Computed values

[PET-OMAD-S (machine-learned potential)] ordered Hg0.2Zn0.8S0.4Te0.6 (R3m, no. 160): isotropic shear modulus μ (Hill approximation) = 21.25 GPa, Young's modulus E in the Hill approximation = 56.14 GPa, elastic modulus C11 = 80.67 GPa, elastic modulus C12 = 34.49 GPa, elastic modulus C13 = 34.34 GPa, elastic modulus C33 = 105.3 GPa
[vdW-DF2] VFe5S8 (vanadium iron sulfide) (Pm, no. 6), -0.8% isotropic strain within the (001) plane: calculated band gap = 0.0 eV
[r2SCANh] ordered ZnTe0.4S0.2Se0.4 (P1, no. 1), P1-ordered, unlike-pair fraction 50% (remark: doubtful: it includes the strain energy of another functional's geometry): configurational energy relative to the ordered P1 structure containing 67% unlike pairs = 1.695 meV/atom
[r2SCAN] ordered HgSnAs0.5Sb1.5 (C2, no. 5): mean atomic volume = 33 Å^3/atom
[HSE06] LiFeI4 (lithium iron iodide) (P2/m, no. 10), alternating spin-up and spin-down (001) planes (remark: doubtful: a label or description may not fit the structure that was computed): largest single-site spin moment (m_max) = 3.893 Bohr magnetons
[PBEsol+DMFT] Mg2CoO3 (magnesium cobalt oxide) (Immm, no. 71) (remark: not the ground state): largest screened d-shell local moment in the paramagnetic phase = 2.870 Bohr magnetons, maximum instantaneous local moment of a d shell = 2.892 Bohr magnetons
[SevenNet-l3i5 (machine-learned potential)] CoNb6 intermetallic (I4/mmm, no. 139): heat of formation = 0.0 eV/atom
[HSE06] LaBiO3 (lanthanum bismuth oxide) (P-3m1, no. 164): calculated lowest direct bandgap = 3.623 eV